First-principles data

According to r2SCAN with HSE06 band edges, a silver self-interstitial (Agᵢ) in 2H delafossite AgAlO₂ (in equilibrium with the competing phases the host would decompose into) has a defect formation energy ΔH_D,q (q = +1, E_F = E_V) of 3.65 eV.
According to r2SCAN+rVV10 with HSE06 band edges, a nitrogen substitutional on selenium (N_{Se}) in rhombohedral HgInAsSe [R3m] (under the most favorable growth conditions for the defect) has a defect formation energy ΔH_D,q (q = +1, E_F = E_V) of 4.30 eV, a defect formation energy ΔH_D,q (q = 0, E_F = E_V) of 3.56 eV and a defect formation energy ΔH_D,q (q = -1, E_F = E_V) of 3.59 eV.
According to r2SCAN+rVV10 with HSE06 band edges, an antimony substitutional on tin (Sb_{Sn}) in monoclinic SrSn₂Cl₆·5H₂O [C2/c] (in equilibrium with the competing phases the host would decompose into) has a defect formation energy ΔH_D,q (q = +1, E_F = E_V) of -1.40 eV, a defect formation energy ΔH_D,q (q = 0, E_F = E_V) of 1.29 eV, a defect formation energy ΔH_D,q (q = -1, E_F = E_V) of 3.79 eV, a defect formation energy ΔH_D,q (q = -2, E_F = E_V) of 7.10 eV and a defect formation energy ΔH_D,q (q = -3, E_F = E_V) of 10.53 eV.
At the r2SCAN with HSE06 band edges level, a magnesium substitutional on neodymium (Mg_{Nd}) in monoclinic LiTlNd₂Mo₄O₁₆ [C2/c] (under the most favorable growth conditions for the defect) (remark: further charges may be stable) shows a defect formation energy ΔH_D,q (q = 0, E_F = E_V) of 1.77 eV and a defect formation energy ΔH_D,q (q = -1, E_F = E_V) of 2.79 eV.
At the r2SCAN with HSE06 band edges level, O vacancy in Lu3Al5O12 [Ia-3d] (in the growth that favours it most) (remark: further charges may be stable) shows a defect formation energy ΔH_D,q (q = +2, E_F = E_V) of -5.97 eV, a defect formation energy ΔH_D,q (q = +1, E_F = E_V) of -2.54 eV and a defect formation energy ΔH_D,q (q = 0, E_F = E_V) of 1.39 eV.
At the r2SCAN with HSE06 band edges level, interstitial H in ZnGa2SiAs4 [I-42m] (in the growth that favours it most) shows a defect formation energy ΔH_D,q (q = +1, E_F = E_V) of 1.18 eV and a defect formation energy ΔH_D,q (q = -1, E_F = E_V) of 2.68 eV.
According to r2SCAN with HSE06 band edges, an oxygen vacancy (V_{O}) in monoclinic SrBiO₃ [C2/c] (Wyckoff site 8f, x = 0.18, y = 0.03, z = 0.37, chemical potentials fixed by the decomposition phases) (remark: further charges may be stable) has a defect formation energy ΔH_D,q (q = 0, E_F = E_V) of 1.26 eV, a defect formation energy ΔH_D,q (q = -1, E_F = E_V) of 2.52 eV and a defect formation energy ΔH_D,q (q = -2, E_F = E_V) of 3.59 eV.
At the r2SCAN+rVV10 with HSE06 band edges level, Al vacancy in InAlSb2 [R3m] (in the growth that favours it most) shows a defect formation energy ΔH_D,q (q = +1, E_F = E_V) of 2.25 eV, a defect formation energy ΔH_D,q (q = 0, E_F = E_V) of 2.15 eV, a defect formation energy ΔH_D,q (q = -1, E_F = E_V) of 2.17 eV and a defect formation energy ΔH_D,q (q = -3, E_F = E_V) of 3.44 eV.